First-principles data

Task: estimate the DFT-r2SCAN result for the inverse spinel NiAl<sub>2</sub>O<sub>4</sub> (100) surface [Imma].
Answer: surface energy σ 1.79 J m⁻²

Task: estimate the r2SCAN+rVV10 result for Y2C3 [I-43d].
Answer: E<sub>form</sub> -0.43 eV per atom

Q: What does r2SCAN+rVV10 give for the Ge(SeO<sub>3</sub>)<sub>2</sub> (111) surface [Pa-3]?
A: The surface energy σ is 0.91 J m⁻².

Task: estimate the r2SCAN+D4 result for the C<sub>32</sub>H<sub>34</sub>BO<sub>4</sub>N (010) surface [P1].
Answer: surface energy σ 0.10 J m⁻²

Q: What does DFT-r2SCAN give for tin germanide (SnGe<sub>2</sub>) [Imma]?
A: The theoretical density is 5.45 g/cc, the energy above the convex hull of competing phases is 70 meV/atom, the cohesion energy is 3.60 eV per atom and the DOS at E<sub>F</sub> is 0.04 per eV per atom.

Q: What does r2SCAN+rVV10, averaged at 300 K give for ordered Ga<sub>0.25</sub>Al<sub>0.75</sub>N [Cm]?
A: The direction-averaged hole mass is 1.26 m0.

Task: estimate the band alignment (HSE06, as a correction to r2SCAN+rVV10) result for the (10-10) facet of barium lead oxide (BaPb<sub>3</sub>O<sub>4</sub>) [P-62c] (against: GaAs) (remark: the crystal distorts in a learned potential).
Answer: electron injection barrier from GaAs at the most stable face (HSE06) 1.82 eV, HSE06 hole injection barrier from GaAs at the lowest-energy surface -0.39 eV and lowest carrier injection barrier from GaAs calculated with the HSE06 hybrid functional -0.39 eV

Task: estimate the r2SCAN+U+rVV10 result for TiGeO<sub>3</sub> [R-3].
Answer: incompressibility 49 GPa